DFT results

monoclinic HfO2 in #14, Ba_Hf–V_O complex, charge -1, spin 1/2, on the O site with 3 Hf at a mean 2.08 Å, about C1 symmetry, nucleus: Hf with 6 O at 1.99 to 2.24 Å, 3.59 Å from the atom with the most spin / hybrid DFT (HSE06) (remark: hardly checked against measurements for such a metal; the orbital term is left out, and may be large; the isotropic part lacks core polarization) / isotropic hyperfine coupling constant of ¹⁷⁷Hf 128 MHz / ¹⁷⁷Hf anisotropic hyperfine parameter b (A∥ = a + 2b) 11.9 MHz
HfZrO4 in #7, Mg_Hf–Ta_Hf complex, polar orthorhombic phase, Hf and Zr in alternate (001) planes, charge 0, spin 1/2, about C1 symmetry, nucleus: Hf with 7 O at 2.02 to 2.27 Å, 2.27 Å from the atom with the most spin / r2SCAN on HSE06 geometries (remark: the isotropic part lacks core polarization) / isotropic hyperfine coupling constant of ¹⁷⁷Hf -15.7 MHz / ¹⁷⁷Hf anisotropic hyperfine parameter b (A∥ = a + 2b) -0.80 MHz
HfSiO4 in #141, B_Si–F_O complex, charge +1, spin 1/2, about Cs symmetry, nucleus: Hf with 8 O at 2.10 to 2.31 Å, 4.01 Å from the atom with the most spin / DD-PBE0 on HSE06 geometries (remark: the isotropic part lacks core polarization) / isotropic hyperfine coupling constant of ¹⁷⁷Hf -7.30 MHz / ¹⁷⁷Hf anisotropic hyperfine parameter b (A∥ = a + 2b) 0.71 MHz